Computed values

ordered AlP₀.₅As₀.₅, (110)-oriented film, thickness of about 8 Å, with substitution of the outermost As by N / HISS+SOC / calculated min. direct gap 2.322 eV
tetragonal SbVO₄ in I4₁md, neutral vacancy on the vanadium sublattice, 24 atoms/cell / AK13 / net spin magnetization integrated over the cell 3 μ_B / largest single-site spin moment (m_max) 1.173 μ_B
tetragonal Zr₄AuGa in P4/mcc, neutral gold antisite on the zirconium site, 24 atoms/cell / DFT (r2SCAN) / average displacement of first-nearest-neighbor atoms away from the defect site 0.005 Å / largest displacement of a host atom 0.108 Å
ZrSnPt3Se10 in P3m1, Br substituting for Se (site 7 of 10), 1 in 30 / GFN1-xTB (tight binding) / density of electronic states g(E) within roughly 0.4 eV on either side of the Fermi level 0.403 states/eV per atom
rhombohedral HfTeHI in R3m, neutral vacancy on the iodine sublattice, 28-atom supercell, elemental reference states / rVV10 / formation energy 2.86 eV
trigonal LaGeI in P3̄m1, neutral vacancy on the germanium sublattice, 24 atoms/cell / r²SCAN+D3(BJ) (remark: doubtful) / density of electronic states g(E) within roughly 0.4 eV on either side of the Fermi level 0.309 states/eV per atom
double perovskite La₂NiPtO₆ / DFT (PBEsol) / softest optical mode frequency at q = 0 (negative if unstable) 75.81 cm^-1
tetragonal CeMnSi in P4/nmm, neutral vacancy on the manganese sublattice, 24 atoms/cell / DFT (PBEsol) / average displacement of first-nearest-neighbor atoms away from the defect site -0.049 Å / largest displacement of a host atom 0.064 Å
Sc2InGaN4 in Pmmm, neutral Li interstitial, 32-atom cell, from the pure elements / rMS-RPBEl (remark: doubtful: it includes the strain energy of another functional's geometry) / formation energy 2.27 eV
(112̄0) rhombohedral Co₂AgAl₄ surface in R3m, 4.2 Å thick film / DFT (PBEsol) / specific surface energy 1.55 J/m^2
B20 NiSi in P213, Mg substituting for Si, 1 in 16 / DFT (r2SCAN) / substitutional energy -0.91 eV
(101̄1) AlB2-type VB₂ surface, 7.8 Å thick film / DFT (LDA) / electron work function 4.95 eV [measured: VB2 (P6/mmm): work function 3.88 eV (probably effective work function, type uncertain, thermionic emission)]
(100) orthorhombic ordered CdSe₀.₅Te₀.₅ surface in Pmn2₁, 8.9 Å thick film / DFT (r2SCAN) / calculated bandgap energy 1.80 eV
tetragonal ordered TaVGe₀.₅Si₀.₅ in P4mm, indium dopant on a germanium site, on 1 of 4 sublattice sites / DFT (PBEsol) / substitutional energy 2.33 eV
monoclinic NbVO₅ in C2/m / DD-r²SCANH / calculated width of the largest electronic gap close to E_F 4.774 eV / calculated ε(lowest unoccupied) − ε(highest occupied) 4.774 eV
monoclinic PdAu in C2/m, zinc dopant on a gold site, on 1 of 18 sublattice sites / DFT (PBEsol) / substitutional energy -1.07 eV
orthorhombic Ba₂AgCu in Pmc2₁ / DFT (r2SCAN) / density of electronic states g(E) within roughly 0.4 eV on either side of the Fermi level 0.681 states/eV per atom
(110) tetragonal Ru₂NiCu surface in P4/mmm, 3.6 Å thick film / vdW-DF3-opt2 (remark: doubtful: it includes the strain energy of another functional's geometry) / specific surface energy 2.59 J/m^2
orthorhombic Ga₄NP₂As in Pmm2, neutral phosphorus antisite on the nitrogen site, 32 atoms/cell / mBEEF / calculated width of the largest electronic gap close to E_F 0.663 eV / calculated ε(lowest unoccupied) − ε(highest occupied) 0.663 eV
Nb4Mo3Cr in P4/mmm / MACE-MPA-0 (machine-learned potential) / K_0 246 GPa
(010) orthorhombic Ag₃GeS₄ surface in Pmn2₁, 13.6 Å thick film / hybrid DFT (HSE06) (remark: doubtful: it includes the strain energy of another functional's geometry) / specific surface energy 0.12 J/m^2
(100) tetragonal PtCu₂Al surface in I4̄m2, 3.7 Å thick film / r²SCAN+SOC (remark: doubtful: it includes the strain energy of another functional's geometry) / specific surface energy 1.78 J/m^2
hcp Ti / hybrid DFT (HSE06) / density of electronic states g(E) within roughly 0.4 eV on either side of the Fermi level 0.720 states/eV per atom
Na2MnSnSe4 in I-4, Cr substituting for Mn, 1 in 4 / hybrid DFT (HSE06) / calculated width of the largest electronic gap close to E_F 2.260 eV / calculated ε(lowest unoccupied) − ε(highest occupied) 2.260 eV / net spin magnetization integrated over the cell 1 μ_B / largest single-site spin moment (m_max) 4.572 μ_B